Computed values

## unsupported 6-cation-layer (010) slab cleaved from ferroelectric o-HfO$_{2}$ (Pca21), 2 × 1 surface unit cell, both faces bare, polar direction [001]
r²SCAN+rVV10 results
remark: not checked against measurements
average Bader charge per cation in cation layer 1 from the higher-E$_{vac}$ surface: 2.57 e
average Bader charge per cation in cation layer 2 from the higher-E$_{vac}$ surface: 2.65 e
average Bader charge per cation in cation layer 3 from the higher-E$_{vac}$ surface: 2.66 e
average Bader charge per cation in cation layer 4 from the higher-E$_{vac}$ surface: 2.66 e
average Bader charge per cation in cation layer 5 from the higher-E$_{vac}$ surface: 2.65 e
average Bader charge per cation in cation layer 6 from the higher-E$_{vac}$ surface: 2.57 e

## free-standing ($\bar{1}$01) slab of monoclinic (P21/c) Hf$_{0.5}$Zr$_{0.5}$O$_{2}$ with 8 cation layers, alternating Hf and Zr planes, 1 O per surface per 35 Å² cell replaced by 2 F each
r²SCAN+rVV10 results
remark: not checked against measurements
mean Bader charge of the cations in cation layer 1, counted inward from the surface and averaged over the two faces: 2.68 e
mean Bader charge of the cations in cation layer 2, counted inward from the surface and averaged over the two faces: 2.67 e
mean Bader charge of the cations in cation layer 3, counted inward from the surface and averaged over the two faces: 2.66 e
mean Bader charge of the cations in cation layer 4, counted inward from the surface and averaged over the two faces: 2.66 e

## unsupported 6-cation-layer (010) slab cleaved from ferroelectric o-ZrO$_{2}$ (Pca21), 1 × 2 surface unit cell, both faces bare, polar direction [001]
r²SCAN+rVV10 results
remark: not checked against measurements
average Bader charge per cation in cation layer 1 from the higher-E$_{vac}$ surface: 2.60 e
average Bader charge per cation in cation layer 2 from the higher-E$_{vac}$ surface: 2.67 e
average Bader charge per cation in cation layer 3 from the higher-E$_{vac}$ surface: 2.68 e
average Bader charge per cation in cation layer 4 from the higher-E$_{vac}$ surface: 2.68 e
average Bader charge per cation in cation layer 5 from the higher-E$_{vac}$ surface: 2.67 e
average Bader charge per cation in cation layer 6 from the higher-E$_{vac}$ surface: 2.58 e